Calculations on a (130)-oriented NiTi6N4 surface in Cmcm with DFT-r2SCAN yield a H2O adsorption energy ΔE_ads in the molecular state from r2SCAN of -0.84 eV.

With r²SCAN+U, we obtain for CaHoV2O6 in Pc (remark: 4f moments left out) a magnetic moment of 0.3 Bohr magnetons per atom.

Calculations on As on S's site in orthorhombic GeS in Pnma with r²SCAN+rVV10, against HSE06's band edges yield an acceptor ionisation energy (EA − EV) of 0.07 eV and a deepest defect transition level, from the nearer of the VBM and CBM of 0.07 eV.

Calculations on La2MgSb2 in I4/mmm with DFT-r2SCAN yield a magnetic moment of 0.0 Bohr magnetons per atom.

With DFT-r2SCAN, we obtain for AlSb3O6 in Cmc21 a heat of formation of -1.7 eV atom⁻¹.

With DFT-r2SCAN, we obtain for Nd2Fe4Ir13 in R3m a lowest E_f (antisite pair) of 0.08 eV.

Calculations on Y15GaZr16O56 in R-3m with DFT-HSE06 yield a theoretical E_gap with SO coupling of 4.12 eV.

Calculations on α-Pt12Si5 with DFT-r2SCAN yield an elongation ratio of the Wulff shape of 1.09, a Wulff shape flatness of 1, a dominant facet family's share of the equilibrium crystal shape (ECS) area of 41 %, a surface energy weighted by Wulff facet area fractions of 1.48 J/m², a formation energy of a 5 nm nanoparticle of -0.436 eV atom⁻¹ and a Wadell sphericity of the Wulff polyhedron of 0.94.

With DFT-r2SCAN, we obtain for Bi5Os2O12 in C2/m a mass per unit volume of 9.63 g/cm³, an E_compound − E_competing phases of 50 meV atom⁻¹ and a cohesive energy of the solid of 4.45 eV atom⁻¹.

Calculations on PtAgBi2 in P-3m1 with DFT-r2SCAN yield a volume per atom of 25 A^3/atom.

With r²SCAN+rVV10, we obtain for a (012)-oriented Sr4GaSb surface in Pmn21 an E_surf of 0.6 J/m².

With DFT-r2SCAN, we obtain for the (112) surface of Co2Ni13 in P-1 a workfunction of 4.9 eV.

With DFT-r2SCAN, we obtain for PdCu2Zn5 in I4/mmm a bulk modulus K of 133 GPa.

Calculations on the (110) surface of TiFe5 in F-43m with DFT-r2SCAN yield an E_surf of 2.5 J/m².

Calculations on the (112) surface of Mn4Si7 in P-4c2 with DFT-r2SCAN yield a valence band maximum below the vacuum level of 4.4 eV.

With DFT-r2SCAN, we obtain for MnCo3 in Fm-3m a shear elastic modulus of 103 GPa and a Young's modulus of 260 GPa.

With HSE06 with spin-orbit coupling, we obtain for Ba6Ge2O in P21/c a difference between the direct and fundamental band gaps (HSE06+SOC) of 0.00 eV and a decrease in the HSE06 bandgap on including SOC of 0.00 eV.

Calculations on CuAlTeS in Cc with DFT-r2SCAN yield an ε∞ (r2SCAN) of 7.51.

Calculations on Ho2SiI2 in R-3m with r²SCAN+D4 (remark: 4f moments left out) yield a magnetic moment of 0.0 Bohr magnetons per atom.

With DFT-HSE06, we obtain for (NO2)8PaSb7F48 in Immm a theoretical band gap of 5.3 eV.

Calculations on CaZnO2 in Pnma with DFT-HSE06 yield a theoretical direct band gap of 3.79 eV.

Calculations on LiCd2InS4 in Pmn21 with DFT-r2SCAN yield a magnetic moment of 0.0 Bohr magnetons per atom.

Calculations on Ag2SiSe2S in Cmc21 with r²SCAN+rVV10 yield a volume per atom of 23 A^3/atom.

Calculations on LaCu2Al5 in Immm with DFT-r2SCAN yield a mass per unit volume of 4.75 g/cm³, an E_compound − E_competing phases of -18 meV atom⁻¹, a cohesive energy of the solid of 4.13 eV atom⁻¹ and a N(EF) of 0.29 per eV per atom.